Simulation summary

At the MACE-MPA-0 (machine-learned potential) level, Zr2Ni4GaSb (P-3m1) shows a lowest optical phonon at the zone centre (negative if imaginary) of 100.2 cm⁻¹.
At the r2SCAN level, WIr8 (I4/mmm) shows a lowest optical phonon at the zone centre (negative if imaginary) of 103.9 cm⁻¹.
According to HISS, CuAuBiSn₂ intermetallic (No. 156) has a lowest optical phonon at the zone centre (negative if imaginary) of 47.56 cm⁻¹.
According to HSE06, Mn₂SbBi (No. 166) has a lowest optical phonon at the zone centre (negative if imaginary) of 73.40 cm⁻¹.
At the MACE-MPA-0 (machine-learned potential) level, MnFeZn₄ intermetallic (No. 71) shows a lowest optical phonon at the zone centre (negative if imaginary) of 35.68 cm⁻¹.
At the Stillinger-Weber (force field) level, Cd6SSe2Te3 (Pm) shows a lowest optical phonon at the zone centre (negative if imaginary) of 51.62 cm⁻¹.
According to MACE-MPA-0+D3(BJ) (machine-learned potential), C₃S₈ (No. 2) (under 3 GPa pressure) has a lowest optical phonon at the zone centre (negative if imaginary) of 47.97 cm⁻¹.
At the MACE-MPA-0 (machine-learned potential) level, Ni₃AgSn₂Sb (nickel silver tin antimonide) (No. 8) shows a lowest optical phonon at the zone centre (negative if imaginary) of 68.98 cm⁻¹.
At the MACE-MPA-0 (machine-learned potential) level, lithium monoboride (No. 194) shows a lowest optical phonon at the zone centre (negative if imaginary) of 125.7 cm⁻¹.
According to PET-OMat-S (machine-learned potential), CuCoSn₄ intermetallic (No. 97) has a lowest optical phonon at the zone centre (negative if imaginary) of 80.49 cm⁻¹.
At the MACE-MPA-0 (machine-learned potential) level, ErLuNi₂Ga₄ intermetallic (No. 38) shows a lowest optical phonon at the zone centre (negative if imaginary) of 78.76 cm⁻¹.
At the LDA level, IrTeBr (No. 156) shows a lowest optical phonon at the zone centre (negative if imaginary) of 127.0 cm⁻¹.
At the PET-OMat-S (machine-learned potential) level, BaAuZn₂Ga intermetallic (No. 107) shows a lowest optical phonon at the zone centre (negative if imaginary) of 58.47 cm⁻¹.
According to MACE-MPA-0 (machine-learned potential), BaAuGe₃ (barium gold germanide) (No. 107) has a lowest optical phonon at the zone centre (negative if imaginary) of 68.25 cm⁻¹.
According to Stillinger-Weber (force field), Zn₃CdSe₂Te₂ (No. 25) has a lowest optical phonon at the zone centre (negative if imaginary) of 53.50 cm⁻¹.
At the r2SCAN level, In₂AlSb₃ (indium aluminum antimonide) (No. 44) shows a lowest optical phonon at the zone centre (negative if imaginary) of 44.61 cm⁻¹.